DFT results

Within WC, a (10-10) slab of rhombohedral Y4Zn3Sn in No. 166 (film thickness 5.8 Å) is found to have a vacuum work function of 2.67 eV. Within PET-OMat-S (machine-learned potential), a (100) slab of orthorhombic BaCaZnBi2 in No. 36 (film thickness 9.5 Å) is found to have a surface energy σ of 0.51 J/m2. Within DFT (r2SCAN), a Zn-for-Pd substitution in B2 PdIn (1 in every 16 substituted) is found to have a lattice parameter a of 3.273 Å, a mean dopant-site bond length (CN = 8) of 2.878 Å and a volume change per atom of 0.537 %. Measurements on bulk CsSnS3 (triclinic, P-1) find a band gap of 2.44 eV. Within HISS, a (110) slab of triclinic CsSnS3 in No. 2 (film thickness 10.8 Å) is found to have a theoretical bandgap energy of 3.52 eV. Within DFT (r2SCAN), a (10-10) slab of rhombohedral InSbTe2 in No. 166 (film thickness 3.8 Å) is found to have a surface energy σ of 0.33 J/m2. A (100) slab of stannite CuZn2InS4 (film thickness 13.6 Å) was studied in HLE16, where its electron affinity (EA) equals 4.31 eV. Within DFT (PBEsol), a (11-20) slab of rhombohedral Co2AgAl4 in No. 166 (film thickness 5.6 Å) is found to have a theoretical bandgap energy of 0.00 eV. A P-for-N substitution (next to 3 Ga and 1 In) in monoclinic InGa3N3As in No. 8 (1 in every 12 substituted) was studied in DFT (PBEsol), where its substitutional energy equals -0.10 eV.